Calculated properties

* Hf3TiN4 (space group Pm-3m), neutral H interstitial, 32-atom cell, from the pure elements: r2SCAN+rVV10 (remark: doubtful: it includes the strain energy of another functional's geometry) defect formation enthalpy ΔHf 1.58 eV
* Hg₂SSe (space group #115), neutral Hg vacancy defect (Vac_Hg), vs. pure elements, 32 atoms/cell: SevenNet-0 (machine-learned potential) defect formation enthalpy ΔHf 1.25 eV
* BaPbZr₂O₆ (space group #38), neutral O vacancy defect (Vac_O) (6-fold site), vs. pure elements, 30 atoms/cell: GGA-PBE (remark: doubtful: it includes the strain energy of another functional's geometry) defect formation enthalpy ΔHf 6.14 eV
* In₄Se₃S (space group #156), neutral S vacancy defect (Vac_S), vs. pure elements, 32 atoms/cell: MACE-MPA-0+D3(BJ) (machine-learned potential) defect formation enthalpy ΔHf 2.74 eV
* Ge₂As₂Te₅ (space group #164), neutral Ge antisite on the As site (Ge_As), vs. pure elements, 36 atoms/cell: rev-vdW-DF2 defect formation enthalpy ΔHf -0.28 eV
* O3-NaTiO₂, neutral Ti antisite on the Na site (Ti_Na), vs. pure elements, 28 atoms/cell: GGA-PBE defect formation enthalpy ΔHf 1.02 eV
* CdZn3O4 (space group P3m1), neutral Cd vacancy, 32-atom cell, from the pure elements: revPBE+D3(BJ) (remark: doubtful: it includes the strain energy of another functional's geometry) defect formation enthalpy ΔHf 4.94 eV
* SnSi₂Ge₃ (space group #156), neutral Si antisite on the Ge site (Si_Ge) (next to 4 Ge), vs. pure elements, 24 atoms/cell: GGA-PBEsol (remark: doubtful) defect formation enthalpy ΔHf 0.09 eV
* Zn2HfSnO6 (space group R3), neutral Hf vacancy, 40-atom cell, from the pure elements: MACE-MPA-0 (machine-learned potential) defect formation enthalpy ΔHf 15.32 eV
* Hf4S2Se3Te3 (space group P3m1), neutral Te vacancy (site 3 of 3), 36-atom cell, from the pure elements: vdW-DF-cx (remark: doubtful: it includes the strain energy of another functional's geometry) defect formation enthalpy ΔHf 2.87 eV
* RbCu₄S₃ (space group #123), neutral Rb vacancy defect (Vac_Rb), vs. pure elements, 32 atoms/cell: TPSS (remark: doubtful: it includes the strain energy of another functional's geometry) defect formation enthalpy ΔHf 2.22 eV
* WMoGe2Si2 (space group Cm), neutral Si vacancy (next to 5 Ge, 3 Mo and 2 W), 36-atom cell, from the pure elements: r²SCAN (remark: doubtful: it includes the strain energy of another functional's geometry) defect formation enthalpy ΔHf 2.03 eV
* Ge2SiC (space group P3m1), neutral Ge vacancy (next to 3 Ge and 1 Si), 32-atom cell, from the pure elements: GGA-PBE (remark: doubtful: it includes the strain energy of another functional's geometry) defect formation enthalpy ΔHf -2.22 eV
* Ge₃Si₇ (space group #160), neutral Ge vacancy defect (Vac_Ge) (site 3 of 3), Si-rich case, periodic cell with 30 atoms: GGA-PBEsol (remark: doubtful: it includes the strain energy of another functional's geometry) defect formation enthalpy ΔHf 3.59 eV
* SnGeO₄ (space group #14), neutral O vacancy defect (Vac_O) (next to 1 Ge and 2 Sn), vs. pure elements, 24 atoms/cell: TPSS (remark: doubtful: it includes the strain energy of another functional's geometry) defect formation enthalpy ΔHf 3.68 eV
* CaCd₃ (space group #221), neutral native Ca interstitial (Caᵢ), Cd-rich case, periodic cell with 32 atoms: GGA-PBE (remark: doubtful: it includes the strain energy of another functional's geometry) defect formation enthalpy ΔHf 0.02 eV
* WMoN₂ (space group #194), neutral W vacancy defect (Vac_W), vs. pure elements, 32 atoms/cell: DFT-LDA (remark: doubtful: it includes the strain energy of another functional's geometry) defect formation enthalpy ΔHf 1.38 eV
* 4H-Ge (space group #194), neutral vacancy (Vac_Ge) (site 1 of 2), vs. pure elements, 32 atoms/cell: GGA-PBE defect formation enthalpy ΔHf 2.14 eV
* WMoSe₂Te₂ (space group #156), neutral Se vacancy defect (Vac_Se) (next to 3 Mo), vs. pure elements, 24 atoms/cell: GGA-PBE (remark: doubtful: it includes the strain energy of another functional's geometry) defect formation enthalpy ΔHf 3.01 eV
* HfVH₄ (space group #166), neutral Hf antisite on the vanadium site (Hf_V), vs. pure elements, 24 atoms/cell: DFT-LDA (remark: doubtful: it includes the strain energy of another functional's geometry) defect formation enthalpy ΔHf -1.30 eV
* NbO (space group Pm-3m), neutral H interstitial, 24-atom cell, O-rich: r²SCAN defect formation enthalpy ΔHf -0.28 eV
* Bi2Sb2SeTe5 (space group Cm), neutral Bi-on-Sb antisite (next to 6 Te), 30-atom cell, from the pure elements: PET-OMat-S+D3(BJ) (machine-learned potential) defect formation enthalpy ΔHf -0.23 eV
* α-B (space group #166), neutral native B interstitial (Bᵢ), vs. pure elements, 48 atoms/cell: rSCAN (remark: doubtful: it includes the strain energy of another functional's geometry) defect formation enthalpy ΔHf 5.17 eV
* ZrTiCSe (space group R3m), neutral Zr interstitial, 28-atom cell, from the pure elements: PBE+D2 (remark: doubtful: it includes the strain energy of another functional's geometry) defect formation enthalpy ΔHf 6.66 eV
* NaLiTa₂O₆ (space group #146), neutral Na vacancy defect (Vac_Na), vs. pure elements, 40 atoms/cell: PET-OMat-S+D3(BJ) (machine-learned potential) defect formation enthalpy ΔHf 4.10 eV
* sulvanite-type Cu₃NbS₄, neutral Cu antisite on the Nb site (Cu_Nb), vs. pure elements, 32 atoms/cell: MACE-MPA-0 (machine-learned potential) defect formation enthalpy ΔHf 4.25 eV
* In2Ga3P3As2 (space group Cm), neutral In-on-Ga antisite (next to 1 As and 3 P), 30-atom cell, from the pure elements: DFT-LDA defect formation enthalpy ΔHf 0.34 eV
* Na6LiAgS4 (space group P-1), neutral S vacancy (next to 1 Ag), 24-atom cell, from the pure elements: GGA-PBEsol defect formation enthalpy ΔHf 3.34 eV
* Cu₃Ga (space group #194), neutral interstitial H (Hᵢ), Ga-rich case, periodic cell with 24 atoms: PET-OMat-S (machine-learned potential) defect formation enthalpy ΔHf 0.80 eV
* α-Bi₂SeO₅ (space group #39), neutral native O interstitial (Oᵢ), vs. pure elements, 32 atoms/cell: r2SCAN+D4 defect formation enthalpy ΔHf -0.48 eV
* Sn4S5Se3 (space group Cm), neutral S-on-Se antisite (site 2 of 2), 24-atom cell, from the pure elements: MACE-MPA-0+D3(BJ) (machine-learned potential) defect formation enthalpy ΔHf -0.22 eV
* HfZrC2 (space group P4/mmm), neutral Zr-on-Hf antisite, 32-atom cell, from the pure elements: r²SCAN defect formation enthalpy ΔHf 0.20 eV